DFT results

Compound & Space group & Theory & Formation energy [eV atom⁻¹] \\
\hline
SrCuSF & P4/nmm & r2SCAN & -2.32 \\